Computed values

In-doped Si₃Ge (P-4m2, 0.521% of Si sites substituted, 1.9×10²⁰ cm⁻³), ordered alloy, periodic array of neutral dopants, site beside 2 Si and 2 Ge, at the undoped r2SCAN lattice, site symmetry mm2, no spin-orbit coupling by LAK on r²SCAN geometries (remark: not checked against measurements; another form is close in energy, and other methods may prefer it) -> EC at 0.33 of ΓZ minus E_CBM (undoped host) 0.156 eV, variation with doping of Ec − E_CBM for the valley at 0.33 of the way from Γ to Z 0.003 eV